Simulation summary

At the r2SCAN+rVV10 level, a Zr atom (in C16H42N4Zr; bonded to 4 N, and to O of the surface) of reacted Zr(NEt2)4 (turned into C16H42N4Zr (with H2 from the slab, on O)) on α-cristobalite SiO2(101) with 4.9 single silanols per nm² (coverage 0.61 per nm²) (remark: other products may be lower) shows a smallest bonded Zr–N distance of 2.02 Å, a max. Zr-N bond distance of 2.41 Å, a r(Zr_ads–O_surf) of 2.04 Å and a height relative to the topmost heavy atom of the surface before adsorption of 2.1 Å.

At the r2SCAN+rVV10 level, a Zr atom (in C7H13N2Zr; bonded to 2 N and 5 C, and to N of the surface) of the adsorbed product of the step N-Zr(C5H5)(NMe2)2* + NH3 → N-Zr(C5H5)(NH2)(NMe2)* + HNMe2 (earlier: ZrCp(NMe2)3 binds at N-H and loses NMe2 as HNMe2) on β-Si3N4(0001) with 6.0 NH2 and 6.0 NH per nm² (coverage 0.67 per nm²) (remark: the product may have lower forms) shows a smallest bonded Zr–N distance of 2.04 Å, a max. Zr-N bond distance of 2.09 Å, a smallest bonded Zr–C distance of 2.53 Å, a max. Zr-C bond distance of 2.58 Å, a r(Zr_ads–N_surf) of 2.07 Å and a height relative to the topmost heavy atom of the surface before adsorption of 2.0 Å.